First-principles data

When a Sb-for-Ge substitution (Sb_Ge) in Cs2GeP2 (#72) (substituted fraction x = 1/6) is calculated with r2SCAN+rVV10, the net spin moment of the cell is 1 μB and the largest spin moment on one atom is 0.089 μB.
We ran r²SCAN on Zn substituting for B in hexagonal BN (1 in 24) and found that its net spin moment of the cell is 1 μB and its largest spin moment on one atom is 0.158 μB.
When a Ni-for-Pb substitution (Ni_Pb) in B1 lead monotelluride (substituted fraction x = 1/16) is calculated with PBEsol, the net spin moment of the cell is 2 μB and the largest spin moment on one atom is 0.997 μB.
We ran HSE06 on a Cr-for-Ti substitution (Cr_Ti) in tistarite (dititanium trioxide) (12.5% Cr substitution) and found that its net spin moment of the cell is 2 μB and its largest spin moment on one atom is 2.545 μB.
When a Mn-for-vanadium substitution (Mn_V) (site 3 of 3) in Al2WV3C2 (#156) (substituted fraction x = 1/12) is calculated with r2SCAN+rVV10 (remark: doubtful), the net spin moment of the cell is 2.692 μB.
When a Sr-for-Zr substitution (Sr_Zr) in lakargiite (calcium zirconium trioxide) (substituted fraction x = 1/8) is calculated with PBEsol, the net spin moment of the cell is 2 μB and the largest spin moment on one atom is 0.416 μB.
When a Fe-for-Ni substitution (Fe_Ni) (site 1 of 2) in Ni3Se4O10Cl2 (#12) (16.7% Fe substitution) is calculated with PBEsol (remark: not the ground state), the net spin moment of the cell is 14 μB and the largest spin moment on one atom is 3.547 μB.
We ran PBEsol on a Pt-for-P substitution (Pt_P) in chalcopyrite-type CuPN2 (6.25% Pt substitution) and found that its net spin moment of the cell is 0.999 μB and its largest spin moment on one atom is 0.228 μB.